Q: What does MACE-MPA-0 (machine-learned potential) give for ordered CuTe0.5Se0.5 in P3m1?
A: The highest phonon frequency at q = 0 for the cell used in the calculation is 200.2 cm^-1.

Task: estimate the GGA-PBEsol result for BiFeV in F-43m.
Answer: highest phonon frequency at q = 0 for the cell used in the calculation 308.3 cm^-1

Q: What does SevenNet-0 (machine-learned potential) give for LaYH6O6 in P-6?
A: The highest phonon frequency at q = 0 for the cell used in the calculation is 3707 cm^-1.

Q: What does MACE-MPA-0 (machine-learned potential) give for ordered GeTe0.5S0.5 in Pm?
A: The highest phonon frequency at q = 0 for the cell used in the calculation is 213.0 cm^-1 and the mixing enthalpy with respect to R3m GeTe and R3m GeS is 20.37 meV/atom.

Q: What does bond-order (force field) give for zinc-blende cadmium(II) selenide?
A: The highest phonon frequency at q = 0 for the cell used in the calculation is 227.4 cm^-1.

Q: What does PET-OMat-S (machine-learned potential) give for SnSiC2 in P-4m2?
A: The highest phonon frequency at q = 0 for the cell used in the calculation is 705.7 cm^-1 and the mixing enthalpy with respect to F-43m SiC and F-43m SnC is 110.9 meV/atom.

Task: estimate the SevenNet-l3i5+D3(BJ) (machine-learned potential) result for ordered Sn0.5Si0.5O2 in F222.
Answer: highest phonon frequency at q = 0 for the cell used in the calculation 1154 cm^-1

Task: estimate the GGA-PBEsol result for PtCs2Cl3F3 in Fmm2.
Answer: highest phonon frequency at q = 0 for the cell used in the calculation 545.2 cm^-1

Task: estimate the SevenNet-0 (machine-learned potential) result for Ba2CaPbTi4O12 in I4mm.
Answer: highest phonon frequency at q = 0 for the cell used in the calculation 810.7 cm^-1 and mixing enthalpy with respect to P4mm BaPbTi2O6 and P4mm BaCaTi2O6 2.022 meV/atom

Q: What does GGA-PBEsol give for Hf2ZrTiO8 in I-4?
A: The highest phonon frequency at q = 0 for the cell used in the calculation is 735.3 cm^-1.

Q: What does SevenNet-0 (machine-learned potential) give for LaBiAl2O6 in I-42m?
A: The highest phonon frequency at q = 0 for the cell used in the calculation is 720.7 cm^-1.

Task: estimate the GGA-PBE result for ordered AlAs0.75P0.25 in P-43m.
Answer: highest phonon frequency at q = 0 for the cell used in the calculation 384.8 cm^-1, mixing enthalpy with respect to F-43m AlP and F-43m AlAs 5.929 meV/atom and harmonic average of the effective mass of holes over crystal directions 0.254 m₀

Task: estimate the GGA-PBEsol result for AlGaPAs in Pmc21.
Answer: highest phonon frequency at q = 0 for the cell used in the calculation 429.6 cm^-1 and mixing enthalpy with respect to Pmc21 Al2PAs and Pmc21 Ga2PAs 5.603 meV/atom

Task: estimate the PET-OMAD-S+D3(BJ) (machine-learned potential) result for Cd3SeS2 in Imm2.
Answer: highest phonon frequency at q = 0 for the cell used in the calculation 296.1 cm^-1 and mixing enthalpy with respect to F-43m CdSe and F-43m CdS 2.331 meV/atom

Q: What does GGA-PBEsol give for germanium(IV) oxide in I41/amd?
A: The highest phonon frequency at q = 0 for the cell used in the calculation is 797.7 cm^-1.

Q: What does GGA-PBE give for zinc-blende AlAs in F-43m?
A: The highest phonon frequency at q = 0 for the cell used in the calculation is 376.4 cm^-1.

Task: estimate the r²SCAN result for B1 lithium chloride (remark: doubtful: the result may have an error that comes from the set-up or the analysis).
Answer: highest phonon frequency at q = 0 for the cell used in the calculation 285.0 cm^-1

Q: What does r²SCAN give for ordered Mg0.25Zn0.75F2 in Immm?
A: The highest phonon frequency at q = 0 for the cell used in the calculation is 522.4 cm^-1 and the mixing enthalpy with respect to P42/mnm MgF2 and P42/mnm ZnF2 is 1.358 meV/atom.

Q: What does SevenNet-l3i5 (machine-learned potential) give for Ba4SnPbO8 in Cmmm?
A: The highest phonon frequency at q = 0 for the cell used in the calculation is 641.6 cm^-1.

Q: What does MACE-MPA-0 (machine-learned potential) give for ordered In0.5Al0.5P in P3m1?
A: The highest phonon frequency at q = 0 for the cell used in the calculation is 399.2 cm^-1.

Task: estimate the MACE-MPA-0 (machine-learned potential) result for ordered GaSb0.25P0.75 in P-43m.
Answer: highest phonon frequency at q = 0 for the cell used in the calculation 329.3 cm^-1

Task: estimate the MACE-MPA-0 (machine-learned potential) result for TiHfPbMgO6 in R3m.
Answer: highest phonon frequency at q = 0 for the cell used in the calculation 806.0 cm^-1

Q: What does PET-MAD-S 1.6 (machine-learned potential) give for ZnCdSeTe in Cm?
A: The highest phonon frequency at q = 0 for the cell used in the calculation is 207.1 cm^-1 and the mixing enthalpy with respect to P3m1 Cd2SeTe and P3m1 Zn2SeTe is 17.71 meV/atom.

Task: estimate the GGA-PBE result for ordered PbTe0.5S0.5 in P4/mmm.
Answer: highest phonon frequency at q = 0 for the cell used in the calculation 97.78 cm^-1

Task: estimate the r²SCAN result for ordered ZnTe0.5S0.5 in P-4m2.
Answer: highest phonon frequency at q = 0 for the cell used in the calculation 269.1 cm^-1 and mixing enthalpy with respect to F-43m ZnTe and F-43m ZnS 67.64 meV/atom

Task: estimate the r²SCAN result for cubic lead(II) zirconate in Pm-3m.
Answer: highest phonon frequency at q = 0 for the cell used in the calculation 842.9 cm^-1

Q: What does GGA-PBE give for ordered Hf0.25Ti0.75O2 in P-4m2?
A: The highest phonon frequency at q = 0 for the cell used in the calculation is 708.9 cm^-1.

Q: What does r²SCAN give for a free-standing 2D crystal of BiSbO2Br2?
A: The highest phonon frequency at q = 0 for the cell used in the calculation is 545.3 cm^-1.

Task: estimate the MEAM (force field) result for hexagonal close-packed aluminium.
Answer: highest phonon frequency at q = 0 for the cell used in the calculation 304.7 cm^-1

Q: What does PET-MAD-S 1.6+D3(BJ) (machine-learned potential) give for ordered Al0.5In0.5B3N2P2 in Pm?
A: The highest phonon frequency at q = 0 for the cell used in the calculation is 1245 cm^-1.

Q: What does r²SCAN give for ordered ScTa0.5Nb0.5O4 in P2?
A: The highest phonon frequency at q = 0 for the cell used in the calculation is 826.6 cm^-1.

Task: estimate the r²SCAN result for ZnGeO3 in C2/m.
Answer: highest phonon frequency at q = 0 for the cell used in the calculation 790.1 cm^-1